Calculated properties

BiSbTe<sub>3</sub> (P2/m), Y incorporated on the Bi sublattice (Y<sub>Bi</sub>), ordered alloy
functional: r2SCAN+rVV10 with HSE06 band edges
remark: this method missed its lab check
only stable charge state: 0.00 e

ordered AlSb<sub>0.5</sub>As<sub>0.5</sub> (P-4m2), Gd incorporated on the Al sublattice (Gd<sub>Al</sub>), ordered alloy
functional: DD-RSH-CAM
only stable charge state: 0.00 e

rock-salt PbSe (Fm-3m), S incorporated on the Se sublattice (S<sub>Se</sub>)
functional: HSE06 hybrid DFT
remark: this method missed its lab check
only stable charge state: 0.00 e

zinc-blende InSb, interstitial Pt (Pt<sub>i</sub>)
functional: r2SCAN+rVV10 with HSE06 band edges
remark: a lower state may be missing; a further charge may be stable; this method missed its lab check
only stable charge state: 0.00 e